Computed values

An H atom (neighbours Ga at 1.63 Å (which has 3 O), Zn at 1.79 Å (4 O); nearest O at 2.59 and 2.59 Å) at an O vacancy holding one H (charge +1; as H on metal; the missing O was bonded to 1 Ga and 2 Zn; nearest metals Ga at 1.7 Å, Zn at 1.8 Å, Zn at 2.4 Å, Zn at 3.3 Å and Zn at 3.4 Å) in amorphous InGaZnO4 of low density (5.53 g/cm³) was studied in HSE06 on r²SCAN geometries (remark: such values missed their lab check, which had only other elements; a learned potential made the glass), where its ²H quadrupolar coupling constant (C_Q) equals 0.081 MHz and its quadrupolar asymmetry parameter ηQ equals 0.15.